First-principles data

With PBEsol on r2SCAN+rVV10 geometries, we obtain for a freestanding (101)-oriented Hf0.5Zr0.5O2 thin film 8 cation layers thick, cut from the ferroelectric orthorhombic Pca2_1 phase (-3% in-plane biaxial strain, no adsorbates, polar axis along [001], Hf and Zr on alternating planes) (remark: not checked against measurements) an energy of the equally strained parent crystal relative to the unstrained bulk monoclinic (P21/c) phase of 124.4 meV per cation.